[HSE06 on r2SCAN geometries] amorphous InGaZnO4 generated with a cooling rate of 3 K/ps, In atom (bonded to 5 O at 2.08 to 2.28 Å), quenched structure 8, no defects (remark: such values missed their lab check, which had only other elements; a learned potential made the glass): nuclear quadrupole interaction constant C_Q(¹¹⁵In) = -147 MHz